1. MnRh2Ga4 [P4/mmm]: r2SCAN K0 144 GPa
2. Fe4SnSb12 [Im-3]: r2SCAN K0 72 GPa
3. CrFe2Ni6 [Fmmm]: r2SCAN K0 189 GPa
4. LaMgGe [P4/nmm]: r2SCAN K0 60 GPa
5. BaAu2Te2S6 [P-1]: r2SCAN+rVV10 K0 10 GPa
6. cesium fluorosulfonate [P2_1/c]: r2SCAN K0 18 GPa
7. Sr2NiRuGa6 [C2/m]: r2SCAN K0 80 GPa
8. cubic Laves phase YbIr2: r2SCAN K0 205 GPa
9. Hf2Mn3Si [C2/m]: r2SCAN K0 111 GPa
10. Y3Mg3Ag2Zn [P-62m]: r2SCAN K0 61 GPa
11. Rh6Zn5Sb [Immm]: r2SCAN K0 194 GPa
12. C2H2Cl2N2PbS2 [P2_12_12_1]: r2SCAN+rVV10 K0 19 GPa
13. Na4Hf2Ge3O12 [R-3c]: r2SCAN K0 99 GPa
14. aluminium [R-3m]: r2SCAN K0 90 GPa [measured: Al (Fm-3m): bulk modulus = 70 GPa (typical value)]
15. Mg3AsN [P4/mbm]: r2SCAN K0 94 GPa
16. Ti4Ni3Ru [P4/mmm]: r2SCAN K0 182 GPa